DFT results

* Li3Ni4O8 (R-3, no. 148): r2SCAN+U (remark: the magnetic order is undecided) net spin moment 0.07 μB/atom
* NdPtSb (P6_3mc, no. 186): r2SCAN calculated density 10.46 g/cc, E_hull (compound itself excluded from the hull) 41 meV/atom, N(EF) 0.24 per eV per atom
* Cs3La3Sb4 (I-43d, no. 220): r2SCAN+rVV10 volume per atom 41.8 Å3/atom
* Ra2AcBiO6 (C2/m, no. 12): r2SCANh net spin moment 0.00 μB/atom
* Hf2FeCo2Si (Cmcm): r2SCAN formation energy per atom -0.50 eV per atom
* Ni2BeSi (Fm-3m, no. 225): r2SCAN dissimilarity of the filled nickel d states to those of palladium 0.38 eV
* ZrBrCl (P63mc): r2SCAN+rVV10 calculated smallest direct bandgap minus fundamental bandgap of an isolated layer 0.61 eV, isolated-layer ionization energy IE (work function if metallic) 4.03 eV, vacuum level difference across the freestanding monolayer 0.36 eV, calculated Eg(monolayer) − Eg(bulk) 0.24 eV, net sheet magnetisation of a free-standing layer 0 μB per nm²
* NiFeS4 (P21/c): HSE06 calculated E_gap 2.42 eV
* Ho3Pt4Si4 (Immm, no. 71): PBE (remark: 4f moments left out) net spin moment 0.00 μB/atom
* Li8SiAs (P-3m1, no. 164): PBE calculated E_gap 0.00 eV
* CoScTe (F-43m, no. 216): r2SCAN+rVV10 bulk elastic modulus 125 GPa
* CaBe2P2 (P-3m1): r2SCAN calculated density 2.49 g/cc, E_coh per atom 4.15 eV per atom
* CaMo2O7 (Cmme, no. 67): r2SCAN calculated smallest direct band-gap energy Eg,dir 3.74 eV
* K4Fe3F12 (R-3m, no. 166): HSE06 formation energy per atom -2.82 eV per atom
* Tl2AgAuCl4 (P42/mcm): r2SCAN+rVV10 formation energy per atom -0.85 eV per atom
* Mg3Ru5RhSn3 (I-4m2, no. 119): r2SCAN (remark: the magnetic order is undecided) maximum local magnetic moment 0.19 μB, magnetisation μ0M 0.05 T, magnitude of the spin polarisation P at the Fermi energy 26 %, energy advantage of parallel spin alignment over the best alternative arrangement 1 meV per magnetic atom